near-interface V_O–F complex for SiO<sub>2</sub> on strain-relaxed Si<sub>0.5</sub>Ge<sub>0.5</sub>(001), 0.0 Å into the amorphous SiO2 from interface 1 by HSE06 hybrid DFT (remark: one site in one model; its depth differs with its charge) -> net magnetic moment (spin only) in charge state -1 0.00 μB, nearest-neighbor distance of the F atom, to Si, charge state -1 1.604 Å, intrinsic atomic orbital (IAO) partial charge of F in charge state -1 -0.56 e
amorphous Si2N2O with 1.7 NH2, 3.4 OH and 3.4 NH per nm², F atom (bonded to Hf; one of 2 alike) of intact adsorbed HfF4, coverage 0.85 per nm² by r2SCAN on r2SCAN+rVV10 geometries (remark: one small patch, and a learned potential made the glass; the surface is metastable, as it has a lower form) -> net Bader charge of the fluorine atom in the ground state -0.69 e, Bader charge on core-ionised F, counting the hole's positive charge 0.05 e, extra electrons in the adsorbate's Bader volumes with the core hole relative to the ground state (overestimate of charge transfer) 0.13